First-principles data

Formula; Space group; Case; Functional; Remark; Smallest-magnitude principal value of the ¹⁷O hyperfine tensor [MHz]; ¹⁷O A-tensor eigenvalue of intermediate magnitude [MHz]; Oxygen-17 hyperfine interaction tensor eigenvalue farthest from zero [MHz]; Core-polarization contribution to the ¹⁷O isotropic hyperfine coupling constant [MHz]
monoclinic gallium oxide; -; Ti_Ga, charge 0, spin 1/2, on the Ga site with 6 O at a mean 2.00 Å, about Cs symmetry, nucleus: O with 2 Ga at 1.84 Å and 1 Ti at 1.96 Å, 1.96 Å from the atom with the most spin; HSE06; -; 2.79; 3.89; 5.16; -1.49
monoclinic hafnium oxide; P2_1/c; Y_Hf-H_i pair, charge -1, spin 1/2, about C1 symmetry, nucleus: O with 4 Hf at 2.12 to 2.29 Å, 2.13 Å from the atom with the most spin; HSE06; this charge is never the stable one; 3.50; 5.20; -16.7; 3.88
monoclinic ZrO2; P21/c; Hf on Zr's site next to Ti on Zr's site, charge -2, spin 1, about C1 symmetry, nucleus: O with 2 Zr at 2.11 to 2.23 Å, 1 Hf at 2.15 Å and 1 Ti at 2.25 Å, 2.25 Å from the atom with the most spin; HSE06; -; -1.27; 2.01; 3.38; 0.38
alpha-quartz silica; P3_221; Ge_Si-Cu_i pair, charge +2, spin 1/2, about C1 symmetry, nucleus: O with 1 Si at 1.68 Å, 1 Ge at 1.78 Å and 1 Cu at 2.16 Å, 2.16 Å from the atom with the most spin; HSE06; -; -21.1; -21.2; -44.6; 5.58
theta-alumina; -; Ga_Al-V_O pair, charge +1, spin 1/2, on the Al site with 4 O at a mean 1.77 Å and the O site with 3 Al at a mean 1.83 Å, about Cs symmetry, nucleus: O with 3 Al at 1.77 to 1.89 Å, 3.39 Å from the atom with the most spin, mean of 2 alike; HSE06; this charge is never the stable one; -4.76; -4.81; -10.4; 1.23
HZO (HfZrO4); Pc; W_Hf-O_i pair, polar orthorhombic phase, Hf and Zr in alternate (001) planes, charge +1, spin 1/2, about C1 symmetry, nucleus: O with 1 W at 1.91 Å, 1 O at 1.97 Å, 1 Hf at 2.18 Å and 1 Zr at 2.46 Å, part of the defect, 1.97 Å from the atom with the most spin; HSE06; this charge is never the stable one; -9.25; -11.3; -190; 52.5
anatase (titanium dioxide); -; Bi_Ti, charge 0, spin 1/2, about D2d symmetry, nucleus: O with 2 Ti at 1.97 to 1.99 Å and 1 Bi at 2.18 Å, 2.18 Å from the atom with the most spin, mean of 2 alike; HSE06; this charge is never the stable one; -6.37; -6.48; -63.0; 15.9
tetragonal SrTiO3; I4/mcm; Mn on Ti's site, charge 0, spin 3/2, about C1 symmetry, nucleus: O with 1 Mn at 1.86 Å, 1 Ti at 2.07 Å and 4 Sr at 2.68 to 2.76 Å, 1.86 Å from the atom with the most spin, mean of 2 alike; HSE06; "some of the distortion may be the host's own; its structure isn't quite that of the measured centre"; -4.27; -4.52; 9.00; 0.67
hafnon (hafnium silicate); -; Al_Si-Y_Hf pair, charge -1, spin 1/2, about Cs symmetry, nucleus: O with 1 Al at 1.79 Å, 1 Hf at 2.26 Å and 1 Y at 2.28 Å, with the most spin; HSE06; -; 82.1; 84.7; -298; 106